Computed values

Calculations on Na₃Mn₂AuO₆ (#12) with r2SCAN+U+rVV10 yield a calculated band gap of 1.63 eV.

Calculations on NaAg₄Mn₂Cl₁₂ (#10) with r2SCAN+U+rVV10 yield an E_form of -1.01 eV per atom.